First-principles data

Calculations on AlGa3P2NAs (space group Pm, #6) with hybrid DFT (HSE06) (remark: doubtful: it includes the strain energy of another functional's geometry) yield an energy of mixing from Ga3AlP3As and Ga3AlN3As in the Pm structure of 113.0 meV/atom.